DFT results

With HSE06 hybrid DFT, we obtain for the Y–Ta complex (YHf–TaHf) in ordered Hf0.5Zr0.5O2 in Pc, #7 (polar orthorhombic phase, Hf and Zr in alternate (001) planes, charge +1, spin 1/2, about C1 symmetry, nucleus: Ta with 7 O at 1.93 to 2.20 Å, part of the defect, 4.32 Å from the atom with the most spin) (remark: transition-metal guests' couplings missed their lab check; a lower, rearranged state exists; the PAW potential made test molecules' isotropic parts too large; the isotropic part lacks core polarization; in a test radical the isotropic part was over 25% off the all-electron value) a smallest-magnitude principal value of the ¹⁸¹Ta hyperfine coupling tensor of -0.06 MHz, an intermediate-magnitude principal value of the ¹⁸¹Ta hyperfine coupling tensor of 0.14 MHz and a principal ¹⁸¹Ta hyperfine coupling constant (largest in magnitude) of 1.11 MHz.